Simulation summary

formula & space group & system & theory & remark & substitutional energy [eV] \\
\hline
Cu2ZnSnSe4 & I-42m, tetragonal & O-for-Se substitution (O(Se)), 1 of 16 replaced & PBEsol & - & -0.52 \\
LaSc2Ni & P4/mmm, tetragonal & Mn-for-Ni substitution (Mn(Ni)), 1 of 8 replaced & PBEsol & - & 1.21 \\
Ba2LaTaO6 & R-3, rhombohedral & Li-for-Ta substitution (Li(Ta)), 1 of 4 replaced & r²SCAN+D3(BJ)-ATM & - & 13.49 \\
Hg3Te2Cl2 & I213, cubic & I-for-Te substitution (I(Te)), 1 of 8 replaced & PBEsol & doubtful & 0.56 \\
vacancy-ordered double perovskite K2RuBr6 & - & Cl-for-Br substitution (Cl(Br)), 1 of 24 replaced & r2SCAN & doubtful: the cells may be in different spin or electronic states, so their differences needn't come from the stated change & -0.57 \\
LiLa2FeO6 & R-3, rhombohedral & P-for-Li substitution (P(Li)), 1 of 4 replaced & r²SCAN+rVV10 & not the ground state; doubtful: the run may have ended in a false, metastable or unconverged electronic or spin state & -2.41 \\
vacancy-ordered double perovskite Rb2PtCl6 & - & Sr-for-Rb substitution (Sr(Rb)), 1 of 8 replaced & SevenNet-l3i5 (machine-learned potential) & - & -2.20 \\
2H-CuAlO2 & P63/mmc & In substituting for Cu, 1 in 8 & MS0 & doubtful: it includes the strain energy of another functional's geometry & 0.86 \\
YSnSe2O & Cmme, orthorhombic & Zr-for-Y substitution (Zr(Y)), 1 of 6 replaced & r²SCAN+D3(BJ) & doubtful: it includes the strain energy of another functional's geometry & 0.12 \\
Cd5ZnSe3Te3 & P3m1, trigonal & Sb-for-Te substitution (Sb(Te)) (site 2 of 3), 1 of 9 replaced & r2SCAN & - & 1.80 \\
Cu2NiAsS4 & I-42m, tetragonal & Zn-for-Cu substitution (Zn(Cu)), 1 of 8 replaced & HSE06 & doubtful: it includes the strain energy of another functional's geometry & -0.77 \\
r-TiAl2 & - & Zn-for-Ti substitution (Zn(Ti)), 1 of 8 replaced & PBEsol & - & 1.65 \\